DFT results

We ran DFT-HSE06 on triclinic bismuth oxide (Bi4O7) (No. 2) and found that its formation energy per atom is -1.01 eV/atom.
When monoclinic Li4AlTiSi2O8(PO4) (No. 9) is calculated with DFT-r2SCAN, the formation energy per atom is -2.81 eV/atom.